Calculated properties

A neutral O monovacancy (site 3 of 4) in α-copper diarsenate (44 atoms/cell) was studied in r2SCAN+D3(BJ) (remark: not the ground state), where its net μ_spin per cell equals 8 μ_B and its largest on-site spin moment equals 0.735 μ_B.
Substitutional Sr on the Ta site (site 1 of 2) in triclinic bismuth orthotantalate (1-in-4 replacement) was studied in WC, where its net μ_spin per cell equals 0.999 μ_B and its largest on-site spin moment equals 0.195 μ_B.
Sb substituting for Cd (site 3 of 3) in MgCd6Te7 (space group Cm) (1 in 12) was studied in r2SCAN meta-GGA, where its net μ_spin per cell equals 1 μ_B and its largest on-site spin moment equals 0.421 μ_B.
Substitutional Au on the Al site in wurtzite aluminium nitride (1-in-36 replacement) was studied in DFT (PBEsol), where its net μ_spin per cell equals 2 μ_B and its largest on-site spin moment equals 0.482 μ_B.